We ran PBE0-D3(BJ)/SMD//B3LYP-D4 on the aqueous cleavage of the Ge-Ge bond of Ge(OH)3-GeH3 (a cluster model of germanium) by F⁻ with NH4⁺ (3 further explicit waters, etchant at 1 mol/L, its parts already together, associative path) (remark: this method missed its lab check) and found that its Gibbs energy of the reactant complex relative to the separated reactants (25 °C) is 19.0 kJ/mol, its Gibbs energy of the first transition state relative to the separated reactants (Ge-F forms, 25 °C) is 35.2 kJ/mol, its Gibbs energy of the first intermediate relative to the separated reactants (adduct, 25 °C) is 31.7 kJ/mol, its Gibbs energy of the second transition state relative to the separated reactants (Ge-Ge breaks, 25 °C) is 127.4 kJ/mol, its Gibbs energy of the second intermediate relative to the separated reactants (with the bond broken and a new group on the center, 25 °C) is 119.7 kJ/mol and its Gibbs energy of the third transition state relative to the separated reactants (H transfer, 25 °C) is 125.7 kJ/mol.
When the reactant complex of the gas-phase ligand exchange Co(tmeda)Cl2 + Al(C2H5)3 → Co(tmeda)(C2H5)Cl + Al(C2H5)2Cl (quartet; tmeda: tetramethylethylenediamine) is calculated with ωB97X-D3(BJ), the Co-Cl distance (bond that the reaction breaks) is 2.28 Å, the Co-Cl Mayer bond order (bond that the reaction breaks) is 0.66, the Al-C distance (bond that the reaction breaks) is 1.99 Å, the Al-C Mayer bond order (bond that the reaction breaks) is 0.94, the Co-C distance (bond that the reaction forms) is 3.36 Å and the Co-C Mayer bond order (bond that the reaction forms) is 0.05.
We ran transition-state theory on RPBE with PBEsol's prefactor on a single Sb adatom at an A step (with a square microfacet) of Ru(0001) (remark: the same calculation in r2SCAN+rVV10 missed its lab check on barriers) and found that its rate per path of hopping on the terrace (25 °C) is 1.4e+09 s⁻¹, its rate per path of hopping on the terrace (100 °C) is 5.9e+09 s⁻¹, its rate per path of hopping on the terrace (250 °C) is 3.1e+10 s⁻¹ and its rate per path of hopping on the terrace (400 °C) is 7.7e+10 s⁻¹.
We ran HSE06//r²SCAN+rVV10 on the removal of one surface atom as CCl(g) on diamond(100)-(2×1), with one H on each dimer atom, after replacing 11.9 H per nm² by Cl (1.01 nm² cell) (remark: not checked against measurements; an upper bound) and found that its removal energy (at the easiest site found, with any ligands taken from the surface) is 7.15 eV.
We ran HSE06 on r²SCAN geometries on an extra Fe atom in organosilicate glass (SiCOH) with CH2 as a quarter of its bridges (charge +2, Fermi level at mid-gap, mean over cells' lowest sites) (remark: not checked against measurements; the glass is a bond-switching model) and found that its solution energy (against a free Fe atom) is 0.07 eV.
We ran rev-vdW-DF2 on the splitting of AlH(CH₃)₂* into AlH(CH₃)* and CH₃* on the aluminum-terminated (110) face of Al₃Ta already carrying 5.7 adsorbed iodine atoms per square nanometer (1.4 nm² cell) (remark: this method missed its lab check on clean surfaces' barriers; the layer rearranges into a higher form than its reference, and a lower one may exist; an adsorbed state may be short-lived; only an estimate, as no saddle converged; further bonds break past the saddle) and found that its reverse activation barrier from the separately adsorbed products is 0.03 eV.
When the removal of one surface atom as CF4(g) on 4H-SiC(0001̄) (top C atoms each bonded to one H) after replacing 9.2 H/nm² with F (0.98 nm² cell) is calculated with rev-vdW-DF2//r²SCAN+rVV10 (remark: not checked against measurements; a rebuilt layer, which a real surface needn't reach; an upper bound; on the hexagonally stacked one of this polytype's two terraces; this coverage is unstable against its neighbours, or a lower structure was missed), the removal energy (at the easiest site found, with any ligands taken from the surface) is 13.32 eV.
We ran RPBE//rev-vdW-DF2 on the ligand-release step Mo((CH₃)₃CN)2(N(CH₃)₂)2_ads → Mo((CH₃)₃CN)(N(CH₃)₂)2_ads + (CH₃)₃CN_ads on Al-precovered Mo(110) (14.3 Al per nm²) (1.75 nm² cell) (remark: the saddle has no imaginary mode on a rigid slab; the reactant is unbound in this method, so this means little) and found that its activation barrier from the adsorbed reactant is 0.71 eV.
We ran HSE06 on r²SCAN geometries on an In atom (bonded to 6 O; 3.94 Å from the defect) at an O vacancy holding one H (charge +1; as H on metal; the missing O was bonded to 2 In and 2 Ga; nearest metals Ga at 1.9 Å, In at 2.3 Å, Ga at 2.4 Å, In at 2.5 Å and Ga at 3.4 Å) in amorphous ternary oxide containing indium and gallium in a mole ratio of 3 to 1 (remark: such values missed their lab check, which had only other elements; a learned potential made the glass; the structure isn't a minimum in HSE06; includes a lasting rearrangement of the glass) and found that its quadrupole coupling C_Q of ¹¹⁵In is -264 MHz.
When SiMe2(NMe2)2 adsorbed on hydroxylated β-Ga2O3(010), with 5.8 terminal OH and 5.8 bridging OH per nm² (coverage 0.73 per nm², intact) is calculated with r²SCAN+rVV10 (remark: not checked against measurements), the adsorption energy (negative if bound) is -1.04 eV.
When an O atom (bonded to 3 In and 1 Zn; 3.77 Å from the defect) at an O vacancy holding one H (charge +1; as H on metal; the missing O was bonded to 2 In and 2 Zn; nearest metals Zn at 1.9 Å, Zn at 1.9 Å, In at 2.1 Å, In at 2.5 Å and Zn at 3.7 Å) in non-crystalline In–Ga–Zn oxide with [In]:[Ga]:[Zn] = 3:1:1 is calculated with HSE06 on r²SCAN geometries (remark: such values missed their lab check; a learned potential made the glass), the quadrupole coupling C_Q of ¹⁷O is -1.77 MHz.
We ran DD-r²SCAN on a Rh-on-Ga substitution in gallium arsenide (net spin 1 μB at charge +1 and 2 μB at charge 0) (remark: the spin is unsure; such values missed their lab check) and found that its emission width at 0 K (electron capture at charge +1) is 0.11 eV and its emission width at 0 K (hole capture at charge 0) is 0.10 eV.
When an Al-on-Si substitution in trimolybdenum silicide (Pm3̄n, no. 223) is calculated with RPBE on r²SCAN geometries (remark: not checked against measurements), the solution energy (against bulk Al and bulk Si) is 0.24 eV.
When the Mg-N pair (Mg_Zr–N_O) in m-zirconia (charge 0, spin 1/2, on the O site with 3 Zr at a mean 2.09 Å, about C1 symmetry, nucleus: Zr with 7 O at 2.06 to 2.28 Å, 3.02 Å from the atom with the most spin) is calculated with DD-PBE0 on HSE06 geometries (remark: the isotropic part is numerically unsure by about 3 MHz; the isotropic part lacks core polarization), the isotropic ⁹¹Zr hyperfine coupling a is -15.1 MHz.
We ran DFT-r2SCAN on an O atom (bonded to 2 In and 1 Zn; 3.19 Å from the defect) at an O vacancy holding one H (charge -1; as H on metal; the missing O was bonded to 1 In and 3 Zn; nearest metals Zn at 1.7 Å, Zn at 1.9 Å, In at 2.0 Å, Zn at 2.1 Å and Zn at 3.3 Å) in amorphous In-Ga-Zn oxide (In:Ga:Zn = 3:1:2) (remark: such values missed their lab check; a learned potential made the glass; it may ionize in a larger cell; metals trap two of the electrons, and in HSE06 such forms are almost never as stable as charge +1) and found that its quadrupole coupling C_Q of ¹⁷O is 5.48 MHz and its field-gradient asymmetry η is 0.34.
We ran LAK on r²SCAN geometries on an H atom (neighbours Ga at 1.58 Å (which has 3 O), Zn at 1.76 Å (3 O); nearest O at 2.44 and 2.60 Å) at an O vacancy holding one H (charge 0; as H on metal; the missing O was bonded to 2 Ga and 1 Zn; nearest metals Ga at 1.8 Å, Ga at 1.8 Å, Zn at 1.9 Å, Zn at 3.3 Å and Zn at 3.4 Å) in amorphous ternary oxide containing gallium and zinc in a mole ratio of 1 to 5 (remark: not checked against measurements; a learned potential made the glass; it may ionize in a larger cell; this form is never the stable one in HSE06) and found that its isotropic ¹H hyperfine coupling is 110 MHz, its principal ¹H hyperfine value (smallest in size) is 105 MHz, its principal ¹H hyperfine value (middle in size) is 106 MHz and its principal ¹H hyperfine value (largest in size) is 118 MHz.
We ran HISS on interstitial H near the interface of amorphous Al2O3 on ZnO(11-20) (2.7 Å into the amorphous Al2O3 from interface 1, bonded to 1 O at charge +1, bonded to 2 Al at charge -1) (remark: one site in one model; one charge is only metastable; not converged with the cell's size; the same calculation in HSE06 missed its lab check) and found that its transition level above valence band of ZnO (+1/0) is 6.99 eV and its transition level above valence band of ZnO (+1/-1) is 4.36 eV.
We ran HSE06//r²SCAN+rVV10 on a single Mn adatom on bare InAs(110) (remark: the same calculation in r2SCAN+rVV10 missed its lab check on barriers; the adatom is metastable, as it's lower once it enters or rearranges the surface; it may sink or react before it hops) and found that its hopping diffusion barrier in the easiest direction is 0.434 eV and its hopping diffusion barrier in the second easiest direction is 1.002 eV.
When the Sn-Cu pair (Sn_Hf–Cuᵢ) in baddeleyite-type hafnium oxide (charge 0, spin 1/2, about C1 symmetry, nucleus: Cu with 3 O at 1.97 to 2.03 Å, 1 Sn at 2.45 Å and 2 Hf at 2.75 Å, part of the defect, 2.45 Å from the atom with the most spin) is calculated with r²SCAN on HSE06 geometries (remark: transition-metal guests' couplings missed their lab check; this charge is never the stable one; much of the isotropic part may be the PAW potential's error; the orbital term is left out, and may be large), the isotropic ⁶³Cu hyperfine coupling a is 276 MHz.
When the reaction Mo((CH3)3CNH2)((CH3)3CN)(NH)* → Mo((CH3)3CN)(NH)* + (CH3)3CNH2* on Mo/N-terminated β-Mo2N(001) is calculated with optB88-vdW//rev-vdW-DF2 (remark: this method puts whole depositions too far uphill; the program warned about an electronic state), the reaction energy (each species adsorbed separately) is -0.54 eV.
When the transition state for the gas-phase ligand-exchange reaction MoOCl₄ + Ga(CH₃)₃ → MoO(CH₃)Cl₃ + Ga(CH₃)₂Cl (singlet path) is calculated with ωB97X-D3(BJ), the Ga-Cl distance (forming bond) is 2.25 Å and the Ga-Cl Mayer bond order (forming bond) is 0.67.
We ran DFT-HSE06 on H_i near the SiO₂/Si-strained Si₀.₇₅Ge₀.₂₅(110) interface (2.2 Å into the Si0.75Ge0.25 from interface 1, bonded to 2 Si at charge +1, bonded to 1 Si at charge -1) (remark: one site in one model; this method missed its lab check) and found that its transition level above valence band of Si0.75Ge0.25 (+1/0) is 0.34 eV, its transition level below conduction band of Si0.75Ge0.25 (+1/0) is 0.55 eV, its transition level above valence band of amorphous SiO2 (+1/0) is 4.15 eV, its transition level below conduction band of amorphous SiO2 (+1/0) is 3.32 eV, its transition level above valence band of Si0.75Ge0.25 (0/-1) is 0.67 eV and its transition level below conduction band of Si0.75Ge0.25 (0/-1) is 0.23 eV.
We ran HISS on an O vacancy with added F near the interface of Si4O5N2 on Si(001) (4.7 Å into the amorphous Si4O5N2 from interface 1) (remark: one site in one model; the defect moves or rebonds away from this site; its rebonding leaves an atom further out short of a bond; not checked against measurements) and found that its binding energy (positive if bound) relative to a free F atom (charge +1 before and after) is 6.18 eV, its binding energy (positive if bound) relative to a free F atom (Fermi level at the VBM of Si) is 6.18 eV and its binding energy (positive if bound) relative to a free F atom (Fermi level at mid-gap of Si) is 6.18 eV.
When an O atom (bonded to 4 Zn; 2.62 Å from the defect) at an O vacancy holding two H (charge 0; as two H on metals; the missing O was bonded to 1 In and 3 Zn; nearest metals Zn at 1.8 Å, In at 1.8 Å, Zn at 2.2 Å, Zn at 2.7 Å and In at 3.2 Å) in amorphous ternary oxide containing indium and zinc in a mole ratio of 1 to 2 is calculated with LAK on r²SCAN geometries (remark: such values missed their lab check; a learned potential made the glass), the quadrupole coupling C_Q of ¹⁷O is -1.67 MHz.
When Ru(SO₄)₂(H₂O)₄²⁻ (aq) (octahedral, singlet, ligand bound by 2 sulfuryl O; ligand, in any protonation state: sulfate) is calculated with ωB97M-V/SMD//B3LYP-D4 with no outer waters, the HOMO energy is -7.600 eV, the LUMO energy (may be a diffuse state) is 0.725 eV, the continuum solvation energy is -827.8 kJ/mol and the dipole moment (about the center of mass) is 14.91 D.
We ran DFT-r2SCAN on Li on Ru's site in amorphous Ru37Ta37N26 (mean over sites) (remark: a learned potential made the glass) and found that its Bader charge of Li is 0.84 e, its Bader volume of Li is 3.0 Å³, its magnetic moment of Li is 0 μB and its distance from Li to its nearest atom is 2.31 Å.
When the adsorbed product of the step MoCl4* → MoCl3* + Cl* (earlier: MoCl5 dissociates at its bond to Cl) on clean Cu(111) (coverage 1.14 per nm²) is calculated with r²SCAN on r²SCAN+rVV10 geometries (remark: the product may have lower forms), the work function with the adsorbate is 5.04 eV.
When α-Ga₂O₃ (R-3c) with Ce at 3.12% of the Ga positions and a dopant density of 1.3 × 10²¹ /cm³ (periodic array of neutral dopants, at the undoped r2SCAN lattice, no spin-orbit coupling) is calculated with HSE06 on r²SCAN geometries (remark: not checked against measurements; the valence band edge is ill-defined), the calculated mean energy of the majority-spin Ce f level in the gap (above the valence band edge) is 3.71 eV, the calculated bottom of the majority-spin Ce f level in the gap (above the valence band edge) is 3.71 eV, the calculated top of the majority-spin Ce f level in the gap (above the valence band edge) is 3.71 eV, the filling of the majority-spin Ce f level in the gap is 100 % and the share on Ce of the majority-spin Ce f level in the gap is 98 %.
When wurtzite AlN(0001) sandwiched between short-circuited Ru(0001) electrodes (8 cation planes thick, hcp Ru strained to fit the film, abrupt single-domain model, with 1/3 N added for each outermost cation at its top interface, polarized away from the top interface) is calculated with RPBE on r²SCAN+rVV10 geometries (remark: the same calculation in HSE06 missed its lab check), the electron barrier (interface that the polarization points away from) is 2.12 eV, the electron barrier (interface that the polarization points toward) is 2.79 eV, the hole barrier (interface that the polarization points away from) is 2.24 eV and the hole barrier (interface that the polarization points toward) is 1.57 eV.
We ran ωB97M-V//r²SCAN+rVV10 on the ligand transfer F* + Zn(CH3)2 → CH3* + ZnF(CH3), which hands CH3 to a top La atom (originally bonded to 9 F) on LaF₃ (0001) surface (1.33 nm² cell) (remark: r2SCAN+rVV10 missed its lab check on barriers; a lower path may exist; the ligand ends on another atom) and found that its overall barrier (largest rise from any state to a later one, desorption included) is 2.62 eV.
We ran r²SCAN+rVV10 on the reaction Zr* + 4 F* + 2 CH3COOH(g) → ZrF2(CH3COO)2(g) + 2 HF(g) at the added Zr atom (originally bonded to 6 F) on β-phase ZrF₄(100) with a single added ZrF₄ unit (1.54 nm² cell) (remark: this method missed its lab check on which materials etch) and found that its overall reaction energy per atom removed is 2.21 eV.
When the Si₂Cl₆* → SiCl₂SiCl₃* + Cl* step on a CoSi(100) slab with Co/Si termination and 1.3 iPr-amd per nm² already adsorbed (1.56 nm² cell, iPr-amd: N,N'-diisopropylacetamidinate) is calculated with harmonic transition-state theory on r²SCAN+rVV10//rev-vdW-DF2 (remark: the same calculation in rev-vdW-DF2 missed its lab check on clean surfaces' barriers; the slab's lower magnetic state isn't used; may be too fast, as any rise to the separated fragments isn't counted), the log10 of the forward rate constant in s⁻¹ (200 °C) is 11.4, the log10 of the forward rate constant in s⁻¹ (300 °C) is 11.6, the log10 of the forward rate constant in s⁻¹ (400 °C) is 11.7 and the log10 of the reaction probability per collision from the gas (300 °C, if the layer doesn't block it) is 0.0.